{"formula": "4H-SiC", "sg": "P63mc", "case": "C on Si's site next to vanadium (V, which isn't a vacancy) on Si's site, 4H polytype, charge -1, spin 1, on the quasi-cubic site of Si and the quasi-cubic site of Si, about C1 symmetry, nucleus: Si with 4 C at 1.88 to 1.92 Å, 3.03 Å from the atom with the most spin", "xc": "DD-PBE0 on HSE06 geometries", "local spin population from Voronoi analysis [electrons]": 0.011}
{"formula": "m-HfO₂", "case": "Lu–vacancy complex (Lu_Hf–Vac_O), charge 0, spin 1/2, on the O site with 3 Hf at a mean 2.08 Å, about C1 symmetry, nucleus: Hf with 6 O at 2.04 to 2.23 Å, 3.44 Å from the atom with the most spin", "xc": "DD-PBE0 on HSE06 geometries", "local spin population from Voronoi analysis [electrons]": 0.207}
{"formula": "baddeleyite (ZrO₂)", "case": "Cl–F complex (Cl_O–F_O), charge +1, spin 1/2, on the O site with 3 Zr at a mean 2.09 Å and the O site with 3 Zr at a mean 2.09 Å, about C1 symmetry, nucleus: F with 3 Zr at 2.17 to 2.30 Å, part of the defect, 2.3 Å from the atom with the most spin", "xc": "PBEsol on HSE06 geometries", "local spin population from Voronoi analysis [electrons]": 0.033}
{"formula": "ZrHfO₄", "sg": "Pc", "case": "La–N complex (La_Hf–N_O), polar orthorhombic phase, Hf and Zr in alternate (001) planes, charge +1, spin 1/2, on the O site with 2 Hf and 2 Zr at a mean 2.19 Å, about C1 symmetry, nucleus: La with 7 O at 2.27 to 2.77 Å and 1 N at 2.64 Å, part of the defect, 2.64 Å from the atom with the most spin", "xc": "HSE", "remark": "this charge is never the stable one", "local spin population from Voronoi analysis [electrons]": 0.003, "d contribution to the site's PAW-sphere spin magnetisation [electrons]": 0.001, "Nf↑ − Nf↓ in the atom's PAW sphere [electrons]": 0.001}
{"formula": "hafnon (HfSiO₄)", "case": "Ti–vacancy complex (Ti_Hf–Vac_Si), charge -1, spin 1/2, about C2v symmetry, nucleus: Hf with 8 O at 2.10 to 2.26 Å, 4.78 Å from the atom with the most spin, mean of 2 alike", "xc": "DD-PBE0 on HSE06 geometries", "local spin population from Voronoi analysis [electrons]": -0.001}
{"formula": "Ge", "case": "Mn interstitial (Mnᵢ), at the measured lattice, charge +1, spin 2, about C3v symmetry, nucleus: Ge with 4 Ge at 2.45 Å, 4.91 Å from the atom with the most spin", "xc": "DD-PBE0 on HSE06 geometries", "local spin population from Voronoi analysis [electrons]": 0.003}
{"formula": "Si", "case": "Ca interstitial (Caᵢ), charge 0, spin 1, about C3v symmetry, nucleus: Si with 4 Si at 2.35 to 2.36 Å, 5.99 Å from the atom with the most spin, mean of 3 alike", "xc": "PBEsol on HSE06 geometries", "remark": "probably depends on the cell's size", "local spin population from Voronoi analysis [electrons]": 0.009}
{"formula": "GaAs", "case": "Mg–vacancy complex (Mg_Ga–Vac_As), charge +1, spin 1/2, about C3v symmetry, nucleus: Ga with 4 As at 2.46 to 2.48 Å, 3.82 Å from the atom with the most spin, mean of 6 alike", "xc": "PBEsol on HSE06 geometries", "remark": "this charge is never the stable one; not fully relaxed", "local spin population from Voronoi analysis [electrons]": 0.008}